First-principles data

formula & space group & system & functional & near-Fermi-level density of states (DOS, window half-width ≈ 0.2 eV) [states/eV per atom] \\
\hline
tetragonal Ti5Ni3(110) slab & P4/mmm & 6.3 Å film & LDA & 1.585 \\